| compound | space group | case | functional | remark | result |
|---|---|---|---|---|---|
| the gas-phase reaction PH2(NMe2) → PH3 + MeN=CH2 | - | - | PBE0-D3(BJ) | not checked against measurements | ΔH_298K for the reaction 88.5 kJ mol⁻¹; reaction entropy at 298 K and 1 bar 149 J/(mol K) |
| amorphous TiO<sub>2</sub> with 4.1 OH/nm² | - | bis(ethylcyclopentadienyl)ruthenium adsorbed on a full inhibitor layer of ethanol (bound by EtOH + OH* → C2H5O* + H2O; 4.1 per nm²), 1.46 nm² cell | transition-state theory on r2SCAN+rVV10 | not checked against measurements; one patch of a glass that a learned potential made; with estimated vibrations | activation energy of non-dissociative desorption at 250 °C (Arrhenius) 0.64 eV; log10 A (s⁻¹), molecular desorption, 250 °C 18.2; log10 of the rate coefficient for molecular desorption in s⁻¹ at 150 °C 10.6; log10 of the rate coefficient for molecular desorption in s⁻¹ at 250 °C 12.1; log10 of the rate coefficient for molecular desorption in s⁻¹ at 350 °C 13.1 |
| a-InGaZnO<sub>4</sub> cooled at a rate of 270 × 10¹² K/s | - | In atom (neighbours O at 2.04, 2.05, 2.06 and 2.11 Å; nearest metal Zn at 3.11 Å; 4.25 Å from the defect) at an O vacancy (charge +1; the missing O was bonded to 2 In and 1 Ga; nearest metals Ga at 1.3 Å, In at 2.3 Å, In at 3.0 Å, Zn at 3.1 Å and Zn at 3.6 Å) | LAK on r2SCAN geometries | not checked against measurements; a learned potential made the glass; it may ionize in a larger cell; the isotropic part lacks core polarization; this form is never the stable one in HSE06 | isotropic ¹¹⁵In HFCC 141 MHz; ¹¹⁵In hyperfine interaction along the principal axis of weakest coupling 138 MHz; second-strongest principal hyperfine coupling to the indium-115 nucleus 139 MHz; largest-magnitude principal value of the ¹¹⁵In hyperfine tensor 146 MHz |
| pseudomorphic Au on Rh(110) | - | - | rev-vdW-DF2 | the same calculation in r2SCAN+rVV10 missed its lab check on wetting | energy cost per film atom of growing monolayer 1 from strain-free bulk metal (negative when wetting is favoured) -0.58 eV; ΔE<sub>f</sub> (ML 2) per atom vs. unstrained bulk metal -0.01 eV; ΔE<sub>f</sub> (ML 3) per atom vs. unstrained bulk metal 0.03 eV; change in surface free energy from the first ML at 0 K, with the metal chemical potential set to the bulk metal -0.90 J/m^2; first-layer binding energy per atom with respect to isolated gas-phase atoms (positive if bound) 3.95 eV; energy per film atom to move the first monolayer from on top of the substrate to just below its top layer 1.11 eV |
| Si(100)-(2×1):H,OH with one of each on every dimer and all OH along the same edge of the row | - | C atom (bonded to 3 H and Al; one of 3 alike) of intact adsorbed AlMe3, coverage 0.85 per nm² | r2SCAN ΔSCF on r2SCAN+rVV10 geometries | not checked against measurements; at best metastable, as a reacted form is lower | C 1s core-level shift with respect to C bound to 3 H and Al in gaseous TMA -2.28 eV; initial-state C 1s binding-energy shift vs. C bound to 3 H and Al in gas-phase trimethylaluminum -0.72 eV; final-state (screening) part of the C 1s shift (relative to C bonded to 3 H and Al in gaseous AlMe3) -1.56 eV |
| *SiF<sub>2</sub>N(CH<sub>3</sub>)<sub>2</sub> → *SiFN(CH<sub>3</sub>)<sub>2</sub> + *F on the Co/Si-terminated CoSi(100) facet | - | - | harmonic transition-state theory on rev-vdW-DF2 | this method missed its lab check on barriers | log10 k<sub>f</sub>(200 °C) in s⁻¹ 1.0; log10 k<sub>f</sub>(300 °C) in s⁻¹ 3.0; log10 k<sub>f</sub>(400 °C) in s⁻¹ 4.4; log10 of the reverse reaction rate per site in s⁻¹ at unit coverages and 300 °C 9.9 |
| adsorbed cyclo-C(CH<sub>2</sub>CH<sub>3</sub>)CH<sub>2</sub>CH<sub>2</sub>CHCHCH on the (10-15) surface of ruthenium | - | - | r2SCAN+rVV10//rev-vdW-DF2 | the same calculation in rev-vdW-DF2 missed its lab check on binding energies | harmonic Gibbs free energy of adsorption at 10 Pa and 200 °C -2.24 eV; harmonic Gibbs free energy of adsorption at 10 Pa and 300 °C -1.95 eV; harmonic Gibbs free energy of adsorption at 10 Pa and 400 °C -1.66 eV |
| Si in place of Ga with additional H near the interface of amorphous SiO<sub>2</sub> atop amorphous InGaZnO<sub>4</sub> in model 2 | - | 4.2 Å into the amorphous InGaZnO4 from interface 1 | DFT (r2SCAN) | one site in one model; shallow levels aren't counted | charge state stable throughout the band gap of amorphous InGaZnO<sub>4</sub> 2 e |
| Si<sub>30</sub>C<sub>10</sub>O<sub>55</sub>H<sub>30</sub> supercell representing OSG (SiCOH) with 1 terminal methyl per 3 Si | - | one NH3 molecule, at one cell's lowest site, centred 2.22 Å from the nearest atom of the undisturbed glass, closest contact N to Si 2.01 Å | r2SCAN+rVV10 | not checked against measurements; the glass is a bond-switching model | gas insertion energy E<sub>ins</sub> (w.r.t. the free gas, negative for binding) -0.38 eV; zero-point energy correction to the solution energy 0.16 eV |
| the aqueous cleavage of the Ge-Ge bond of Ge(GeH3)(OH)2-GeH3 (a cluster model of germanium) by NH2O⁻ | - | 3 further explicit waters, etchant at 1 mol/L, associative path | PBE0-D3(BJ)/SMD//B3LYP-D4 | this method missed its lab check; the change with temperature is unreliable; ωB97M-V's barriers for Ge and SiGe are far above those from measured etch rates | log10(k<sub>Eyring</sub>/s⁻¹) per bond at 80 °C with 1 mol/L etchant 1.1 |
| tetragonal Hf<sub>2</sub>Zn | I4/mmm, no. 139 | r2SCAN structure | LAK | - | ρ₀λ product along a (constant mean free path approximation) 10.8 ×10⁻¹⁶ Ω m²; ρ₀λ product along c (constant mean free path approximation) 22.8 ×10⁻¹⁶ Ω m²; ρλ product (constant mean free path, from the direction-averaged conductivity) 13.1 ×10⁻¹⁶ Ω m² |
| the gas-phase reaction [IrCl(cod)]2 → 2 IrCl(cod) | - | cod: 1,5-cyclooctadiene | ωB97M-V//PBE0-D3(BJ) | not checked against measurements | dissociation enthalpy at 298 K 250.6 kJ mol⁻¹; Gibbs free energy change of the reaction at 298 K and 1 bar 185 kJ mol⁻¹; Gibbs free energy change of the reaction at 500 K and 1 bar 138 kJ mol⁻¹; Gibbs free energy change of the reaction at 700 K and 1 bar 91 kJ mol⁻¹ |